- amorphous InGaZnO4 with a low mass density of 5.24 g cm⁻³, O atom (bonded to 2 In, 1 Ga and 1 Zn; 2.84 Å from the defect) at interstitial H (charge -1; as H on metal; nearest metals Ga at 1.6 Å, In at 2.0 Å, Ga at 2.9 Å, Ga at 3.1 Å and Ga at 3.1 Å): HSE06 on r²SCAN geometries (remark: such values missed their lab check; a learned potential made the glass; usually not the lowest form at this charge) oxygen-17 quadrupolar coupling C_Q 2.20 MHz